MgP₄ [P2₁/c], at 10 GPa by PBEsol => lowest zone-center optical phonon frequency (negative if imaginary) 108.7 cm⁻¹
BaSrS₂O₆ [R3̄], on the lattice of BaSrSe2O6 by r2SCAN => lowest zone-center optical phonon frequency (negative if imaginary) 54.83 cm⁻¹, mean high-frequency relative permittivity 2.737, static refractive index n(0) averaged over directions 1.654, optical anisotropy Δn (ne − no) -0.078